First-principles data

1. Ti₂ZnN, slab model of the (101̄0) surface, with a thickness of about 13 Å: r²SCAN work function φ 3.95 eV
2. YMoN₃ in P2₁/m, monoclinic: PET-OMat-S (machine-learned potential) GH 46.28 GPa, Young's modulus E in the Hill approximation 122.8 GPa, Voigt-Reuss-Hill Poisson ratio ν_VRH 0.327, polycrystalline longitudinal elastic wave velocity vl 6.094 km/s, transverse elastic wave velocity in the polycrystal 3.090 km/s, θD^el 413.2 K
3. MnCoPtGa in F4̄3m, cubic, (1 1 0) surface, film thickness 4.2 Å: PBEsol+DMFT max. long-lived d moment (PM state) 3.958 μB, largest equal-time local magnetic moment of any d shell 4.048 μB
4. LaSc5Zn4, (101) film, about 10 Å thick (on the ordered crystal's own axes): r²SCAN theoretical band gap 0.00 eV
5. VSe2H in R3m: PET-OMAD-S+D3(BJ) (machine-learned potential) volume per atom 13.5 Å^3/atom
6. MgAg2SiSSe3 in Cm, (010) surface, 12.2 Å film: GGA-PBEsol electron affinity χ 4.29 eV
7. D019 Ti₃Sn in P6₃/mmc, hexagonal, (0001) surface, film thickness 4.7 Å: r²SCAN mean nearest-neighbour distance 2.767 Å, distance between the top and bottom atomic planes of the slab 3.001 Å, min. internuclear distance 2.693 Å
8. Ge₂Si₃ in C2/c, monoclinic, (1 1 0) surface, 14.0-Å-thick slab passivated with hydrogen: HSE theoretical Eg^dir 2.344 eV
9. RaAg₂SnSe₄ in I222, orthorhombic, (0 0 1) surface, film thickness 8.5 Å: HISS theoretical Eg^dir 2.356 eV
10. Ga₆Te₂Se₃S in Cm, monoclinic, 2D form, number of layers: 1: rev-vdW-DF2 (remark: doubtful) electron affinity χ 4.07 eV
11. Hf₈Si in I4/mmm, tetragonal, (1 0 0) surface, film thickness 18.6 Å: MS0 work function φ 3.56 eV
12. TaAu₅ in C2/m, monoclinic: DFT-LDA density of electronic states g(E) within roughly 0.2 eV on either side of the Fermi level 0.460 states/eV per atom